formula	symmetry	theory	remark	result
Y<sub>2</sub>CaS<sub>3</sub>O	Cm	SevenNet-0 (machine-learned potential)	-	Voigt–Reuss–Hill shear modulus 30.99 GPa; Young's modulus E in the Hill approximation 78.97 GPa; polycrystalline Poisson's ratio ν (Hill average) 0.274; aggregate compressional wave velocity V<sub>P</sub> 5.443 km/s; transverse sound velocity v<sub>t</sub> of the polycrystalline aggregate 3.037 km/s; θ<sub>D</sub>^el 352.4 K
Zn<sub>6</sub>S<sub>5</sub>Te	Cm	PET-OMat-S (machine-learned potential)	-	Voigt–Reuss–Hill shear modulus 29.57 GPa; Young's modulus E in the Hill approximation 76.54 GPa; polycrystalline Poisson's ratio ν (Hill average) 0.294; aggregate compressional wave velocity V<sub>P</sub> 4.829 km/s; transverse sound velocity v<sub>t</sub> of the polycrystalline aggregate 2.608 km/s; θ<sub>D</sub>^el 311.0 K
MgTaPt6	Cmmm	PET-MAD-S 1.6 (machine-learned potential)	-	Voigt–Reuss–Hill shear modulus 90.73 GPa; Young's modulus E in the Hill approximation 235.5 GPa; ω<sub>max</sub>(Γ) of the simulation cell 277.9 cm-1; enthalpy of mixing ΔH<sub>mix</sub> from the I4/mmm end members TaPt<sub>3</sub> and MgPt<sub>3</sub> -27.89 meV atom⁻¹; polycrystalline Poisson's ratio ν (Hill average) 0.298; aggregate compressional wave velocity V<sub>P</sub> 4.138 km/s
Au<sub>3</sub>AgPd<sub>6</sub>Sb<sub>2</sub>	Cm	PET-MAD-S 1.6 (machine-learned potential)	-	Voigt–Reuss–Hill shear modulus 31.38 GPa; Young's modulus E in the Hill approximation 86.91 GPa; polycrystalline Poisson's ratio ν (Hill average) 0.385; aggregate compressional wave velocity V<sub>P</sub> 3.608 km/s; transverse sound velocity v<sub>t</sub> of the polycrystalline aggregate 1.560 km/s; θ<sub>D</sub>^el 204.2 K
ThLi<sub>2</sub>Br<sub>6</sub>	P-31m	rVV10	-	Voigt–Reuss–Hill shear modulus 8.40 GPa; Young's modulus E in the Hill approximation 21.72 GPa; elastic stiffness c11 36.76 GPa; elastic stiffness c12 13.12 GPa; elastic stiffness c13 8.70 GPa
Li<sub>3</sub>Ca<sub>2</sub>	P-3m1	PET-MAD-S 1.6 (machine-learned potential)	-	Voigt–Reuss–Hill shear modulus 8.63 GPa; Young's modulus E in the Hill approximation 21.41 GPa; elastic stiffness c11 21.71 GPa; elastic stiffness c12 10.13 GPa; elastic stiffness c13 9.03 GPa; elastic stiffness c33 23.91 GPa
HfTeH<sub>2</sub>	Pmn2<sub>1</sub>	MACE-MPA-0 (machine-learned potential)	-	Voigt–Reuss–Hill shear modulus 56.10 GPa; Young's modulus E in the Hill approximation 133.9 GPa; polycrystalline Poisson's ratio ν (Hill average) 0.194; aggregate compressional wave velocity V<sub>P</sub> 4.029 km/s; transverse sound velocity v<sub>t</sub> of the polycrystalline aggregate 2.483 km/s; θ<sub>D</sub>^el 337.9 K
ScInRb<sub>2</sub>S<sub>4</sub>	P-3m1	GGA-PBEsol	-	Voigt–Reuss–Hill shear modulus 27.77 GPa; Young's modulus E in the Hill approximation 70.24 GPa; elastic stiffness c11 87.02 GPa; elastic stiffness c12 34.32 GPa; elastic stiffness c13 27.80 GPa
PtCa<sub>2</sub>O<sub>4</sub>	Cmmm	GGA-PBEsol	-	Voigt–Reuss–Hill shear modulus 51.49 GPa; Young's modulus E in the Hill approximation 132.7 GPa; polycrystalline Poisson's ratio ν (Hill average) 0.288; aggregate compressional wave velocity V<sub>P</sub> 5.545 km/s; transverse sound velocity v<sub>t</sub> of the polycrystalline aggregate 3.024 km/s
Ir<sub>3</sub>EuB<sub>2</sub>	P6/mmm	PET-OMat-S (machine-learned potential)	-	Voigt–Reuss–Hill shear modulus 125.3 GPa; Young's modulus E in the Hill approximation 317.1 GPa; elastic stiffness c11 389.8 GPa; elastic stiffness c12 122.2 GPa; elastic stiffness c13 154.9 GPa; elastic stiffness c33 387.9 GPa
Sr<sub>4</sub>Sb<sub>2</sub>O	I4mm	SevenNet-0+D3(BJ) (machine-learned potential)	doubtful	Voigt–Reuss–Hill shear modulus 19.78 GPa; Young's modulus E in the Hill approximation 51.82 GPa; elastic stiffness c11 86.20 GPa; elastic stiffness c12 28.80 GPa; elastic stiffness c13 27.14 GPa; elastic stiffness c33 71.76 GPa
AlNbSc<sub>2</sub>C	P4/mmm	MACE-MPA-0 (machine-learned potential)	-	Voigt–Reuss–Hill shear modulus 76.72 GPa; Young's modulus E in the Hill approximation 185.0 GPa; elastic stiffness c11 183.1 GPa; elastic stiffness c12 53.98 GPa; elastic stiffness c13 60.52 GPa; elastic stiffness c33 233.0 GPa
Ag2HgGeSe2Te2	Fmm2	PET-OMAD-S (machine-learned potential)	-	Voigt–Reuss–Hill shear modulus 11.39 GPa; Young's modulus E in the Hill approximation 31.65 GPa; polycrystalline Poisson's ratio ν (Hill average) 0.389; aggregate compressional wave velocity V<sub>P</sub> 3.093 km/s; transverse sound velocity v<sub>t</sub> of the polycrystalline aggregate 1.318 km/s; θ<sub>D</sub>^el 145.1 K
MnCuScGe<sub>2</sub>	I-4m2	PET-OMat-S (machine-learned potential)	-	Voigt–Reuss–Hill shear modulus 35.96 GPa; Young's modulus E in the Hill approximation 96.63 GPa; elastic stiffness c11 126.7 GPa; elastic stiffness c12 87.08 GPa; elastic stiffness c13 81.59 GPa; elastic stiffness c33 184.0 GPa
Ge<sub>2</sub>Sn<sub>3</sub>S<sub>4</sub>Se<sub>6</sub>	P3m1	PET-OMat-S+D3(BJ) (machine-learned potential)	-	Voigt–Reuss–Hill shear modulus 15.77 GPa; Young's modulus E in the Hill approximation 41.10 GPa; elastic stiffness c11 107.7 GPa; elastic stiffness c12 39.88 GPa; elastic stiffness c13 22.77 GPa; elastic stiffness c33 24.02 GPa
KRuO3	P21/m	GGA-PBEsol	doubtful	Voigt–Reuss–Hill shear modulus 28.69 GPa; Young's modulus E in the Hill approximation 75.05 GPa; polycrystalline Poisson's ratio ν (Hill average) 0.308; aggregate compressional wave velocity V<sub>P</sub> 4.815 km/s; transverse sound velocity v<sub>t</sub> of the polycrystalline aggregate 2.537 km/s; θ<sub>D</sub>^el 350.2 K
TiZrS<sub>4</sub>Br<sub>4</sub>	C2	PET-OMat-S+D3(BJ) (machine-learned potential)	-	Voigt–Reuss–Hill shear modulus 13.14 GPa; Young's modulus E in the Hill approximation 33.05 GPa; ω<sub>max</sub>(Γ) of the simulation cell 544.4 cm-1; enthalpy of mixing ΔH<sub>mix</sub> from the C2/m end members ZrS<sub>2</sub>Br<sub>2</sub> and TiS<sub>2</sub>Br<sub>2</sub> 6.165 meV atom⁻¹; polycrystalline Poisson's ratio ν (Hill average) 0.257
Ag<sub>3</sub>CuCs<sub>4</sub>Po<sub>4</sub>	I-42m	PET-MAD-S 1.6 (machine-learned potential)	-	Voigt–Reuss–Hill shear modulus 8.72 GPa; Young's modulus E in the Hill approximation 22.79 GPa; ω<sub>max</sub>(Γ) of the simulation cell 100.7 cm-1; polycrystalline Poisson's ratio ν (Hill average) 0.307; aggregate compressional wave velocity V<sub>P</sub> 2.185 km/s; transverse sound velocity v<sub>t</sub> of the polycrystalline aggregate 1.154 km/s
AlRhSr<sub>2</sub>	R3m	PET-OMat-S (machine-learned potential)	-	Voigt–Reuss–Hill shear modulus 11.35 GPa; Young's modulus E in the Hill approximation 30.27 GPa; elastic stiffness c11 63.88 GPa; elastic stiffness c12 35.50 GPa; elastic stiffness c13 10.80 GPa; elastic stiffness c33 44.06 GPa
PbRhAgS<sub>4</sub>	Imma	PET-OMAD-S (machine-learned potential)	-	Voigt–Reuss–Hill shear modulus 26.61 GPa; Young's modulus E in the Hill approximation 71.19 GPa; polycrystalline Poisson's ratio ν (Hill average) 0.338; aggregate compressional wave velocity V<sub>P</sub> 4.157 km/s; transverse sound velocity v<sub>t</sub> of the polycrystalline aggregate 2.059 km/s; θ<sub>D</sub>^el 250.8 K
Al<sub>2</sub>In<sub>4</sub>P<sub>3</sub>Sb<sub>3</sub>	P3m1	GGA-PBEsol	-	Voigt–Reuss–Hill shear modulus 27.11 GPa; Young's modulus E in the Hill approximation 70.09 GPa; elastic stiffness c11 97.04 GPa; elastic stiffness c12 39.00 GPa; elastic stiffness c13 31.67 GPa; elastic stiffness c33 107.8 GPa
Ca3Al2GaSi2NbO14	C2	GGA-PBEsol	-	Voigt–Reuss–Hill shear modulus 41.89 GPa; Young's modulus E in the Hill approximation 111.3 GPa; ω<sub>max</sub>(Γ) of the simulation cell 973.2 cm-1; enthalpy of mixing ΔH<sub>mix</sub> from the P321 end members Ca<sub>3</sub>Al<sub>3</sub>Si<sub>2</sub>NbO<sub>14</sub> and Ca<sub>3</sub>Ga<sub>3</sub>Si<sub>2</sub>NbO<sub>14</sub> 0.448 meV atom⁻¹; polycrystalline Poisson's ratio ν (Hill average) 0.328; aggregate compressional wave velocity V<sub>P</sub> 6.620 km/s
AgCsTe	P6<sub>3</sub>/mmc	SevenNet-l3i5 (machine-learned potential)	-	Voigt–Reuss–Hill shear modulus 10.57 GPa; Young's modulus E in the Hill approximation 26.75 GPa; elastic stiffness c11 48.83 GPa; elastic stiffness c12 19.62 GPa; elastic stiffness c13 7.67 GPa; elastic stiffness c33 22.00 GPa
Y<sub>2</sub>K<sub>2</sub>SeS<sub>3</sub>	Cm	PET-OMat-S (machine-learned potential)	-	Voigt–Reuss–Hill shear modulus 22.70 GPa; Young's modulus E in the Hill approximation 57.16 GPa; ω<sub>max</sub>(Γ) of the simulation cell 258.4 cm-1; enthalpy of mixing ΔH<sub>mix</sub> from the P-3m1 end members KYS<sub>2</sub> and KYSe<sub>2</sub> 4.529 meV atom⁻¹; polycrystalline Poisson's ratio ν (Hill average) 0.259; aggregate compressional wave velocity V<sub>P</sub> 4.622 km/s